DFT (PBEsol) gives the (10-10) Mg<sub>3</sub>Y<sub>3</sub>AgZn<sub>2</sub> surface (#189) (12.9 Å thick) a work function φ of 3.15 eV.
DFT (PBEsol) gives the (010) NbPd<sub>2</sub> surface (#71) (7.8 Å thick) a work function φ of 4.48 eV.
DFT (PBEsol) gives a (010) surface slab of ordered CaGa<sub>1.5</sub>Al<sub>0.5</sub> (~9 Å thick, indexed on the ordered crystal's axes, outermost Al replaced by In) a work function φ of 3.79 eV.
rVV10 predicts that a (001) surface slab of Pd<sub>2</sub>AuCu<sub>2</sub> (~9 Å thick ({110} of the parent tetragonal lattice)) has a work function φ of 4.93 eV.
DFT (r2SCAN) gives the (100) surface of AlB2P2As (I-4m2) (6.9 Å film) a work function φ of 4.93 eV.
DFT (PBEsol) gives the (010) Hf<sub>2</sub>Ni<sub>2</sub>GaBi surface (#122) (8.5 Å thick) a work function φ of 4.05 eV.
hybrid DFT (HSE06) gives the (110) Co<sub>2</sub>Ni<sub>3</sub> surface (#139) (3.4 Å thick) (remark: doubtful: the run may have ended in a false, metastable or unconverged electronic or spin state) a work function φ of 4.57 eV.
r2SCAN+SOC gives the (110) Au<sub>2</sub>Ag<sub>3</sub>Cu<sub>2</sub> surface (#65) (12.0 Å thick) a work function φ of 4.43 eV.
DFT (PBEsol) gives the (110) surface of MgScHfFe (P4mm) (6.5 Å film) a work function φ of 3.80 eV.
r2SCAN+SOC gives the (110) surface of La2Rh2Au (Cmmm) (11.4 Å film) a work function φ of 2.57 eV.
BEEF-vdW predicts that the (101) surface of RhCo4 (I4/mmm) (10.1 Å film) has a work function φ of 4.68 eV.
DFT (r2SCAN) gives the (110) Ti<sub>3</sub>ZnAl<sub>2</sub> surface (#123) (7.9 Å thick) a work function φ of 3.99 eV.